formula, system, theory, remark, result
methylated amorphous SiO2 with 2.8 Si-CH3/nm² and 1.4 OH/nm² (model of SiOCH), "(1-ethyl-1,4-cyclohexadiene)(ethylbenzene)ruthenium adsorbed on a full inhibitor layer of acetic acid (bound by AcOH + OH* → C2H3O2* + H2O; 0.7 per nm²), lateral cell area: 1.45 nm²", transition-state theory on HSE06-D3(BJ)//r2SCAN+rVV10, not checked against measurements; crowded by its periodic images; one patch of a glass that a learned potential made; the slab may have a lower form; with estimated vibrations, Arrhenius activation energy of molecular desorption (250 °C) 0.80 eV; log10 of the rate constant of molecular desorption in s⁻¹ (150 °C) 9.5; log10 of the rate constant of molecular desorption in s⁻¹ (250 °C) 11.4; log10 of the rate constant of molecular desorption in s⁻¹ (350 °C) 12.6
β-Si3N4(0001) with 6.0 OH/nm² and 6.0 NH/nm², "dimethylbis(methylcyclopentadienyl)hafnium adsorbed, lateral cell area: 1.50 nm²", transition-state theory on ωB97M-V//r2SCAN+rVV10, not checked against measurements; the slab has a lower form, Arrhenius activation energy of molecular desorption (250 °C) 0.78 eV; log10 of the rate constant of molecular desorption in s⁻¹ (150 °C) 8.6; log10 of the rate constant of molecular desorption in s⁻¹ (250 °C) 10.4; log10 of the rate constant of molecular desorption in s⁻¹ (350 °C) 11.6; log10 of the rate constant of molecular desorption in s⁻¹ (450 °C) 12.5
a-Al2O3 with an OH site density of 7.2 sites/nm², "Mo(CO)6 adsorbed on a full inhibitor layer of 1,2,4-triazole (bound by triazole + OH* → C2H2N3* + H2O; 2.7 per nm²), lateral cell area: 1.11 nm²", transition-state theory on r2SCAN+rVV10, not checked against measurements; one patch of a glass that a learned potential made; the slab has a lower form; with estimated vibrations, Arrhenius activation energy of molecular desorption (250 °C) 0.68 eV; log10 of the prefactor of molecular desorption in s⁻¹ (250 °C) 16.4; log10 of the rate constant of molecular desorption in s⁻¹ (150 °C) 8.4; log10 of the rate constant of molecular desorption in s⁻¹ (250 °C) 9.9; log10 of the rate constant of molecular desorption in s⁻¹ (350 °C) 10.9
clean tungsten (110) surface, "Mo(CO)6 adsorbed, lateral cell area: 1.13 nm²", transition-state theory on rev-vdW-DF2//r2SCAN+rVV10, this method missed its lab check on desorption; the adsorbed molecule has a nearly broken bond, Arrhenius activation energy of molecular desorption (250 °C) 4.80 eV; log10 of the rate constant of molecular desorption in s⁻¹ (150 °C) -37.3; log10 of the rate constant of molecular desorption in s⁻¹ (250 °C) -26.3; log10 of the rate constant of molecular desorption in s⁻¹ (350 °C) -18.9; log10 of the rate constant of molecular desorption in s⁻¹ (450 °C) -13.6